Computed values

Compound & Space group & Theory & Result \\
\hline
yttrium dibromide (YBr$_{2}$) & I4/mmm, tetragonal & r²SCAN+rVV10 & V/N 26.5 Å³/atom \\
MgCd$_{3}$Se$_{4}$ & I-42m, tetragonal & rev-vdW-DF2 & formation enthalpy -0.75 eV atom⁻¹ \\
RuIr & R-3m & r²SCAN & formation enthalpy -0.01 eV atom⁻¹ \\
NbW$_{2}$B$_{4}$ & Immm, orthorhombic & r²SCAN, from the optical spectrum & free-carrier plasma frequency ω$_{p}$ 6.35 eV \\
Y2SiI & Fd-3m & r²SCAN & formation enthalpy -1.04 eV atom⁻¹ \\
bismuth copper oxyselenide (BiCuOSe) & P4/nmm, tetragonal & PBEsol, harmonic & top of the phonon spectrum calculated with PBEsol 478 cm-1; most negative imaginary-mode wavenumber calculated with the PBEsol functional (0 if none) 0 cm-1; minimum PBEsol ω$_{opt}$ at Γ (< 0 if imaginary) 52 cm-1 \\
KGeBrCl2 & Pnma & r²SCAN & ρ$_{calc}$ 2.87 g/cm³; E$_{hull}$ (compound itself excluded from the hull) -5 meV/atom; atomization energy per atom 3.12 eV atom⁻¹ \\
Y$_{2}$PdGe$_{3}$ & P6/mmm, hexagonal & r²SCAN & V/N 20.6 Å³/atom \\
Y$_{2}$Al & Pnma, orthorhombic & PBEsol & net magnetic moment μ 0.00 Bohr magnetons per atom \\
Ag$_{2}$PdCl$_{6}$ & P-31m, trigonal & HSE06 & calculated E$_{gap}$ 1.00 eV \\
ScI3 & R-3 & HSE06 & calculated E$_{g}$ (direct) 3.29 eV \\
SrMgH$_{2}$F$_{2}$ & Cmc2$_{1}$, orthorhombic & the Bethe-Salpeter equation (on r²SCAN's bands) & BSE-calculated electron–hole binding energy of the lowest-lying spin-singlet exciton 0.876 eV; energy separation from S$_{1}$ to the first bright excitonic state 770 meV; energy of the first non-dark singlet exciton relative to the lowest singlet 0.000 meV; E(S$_{1}$) − E(T$_{1}$) 276.0 meV \\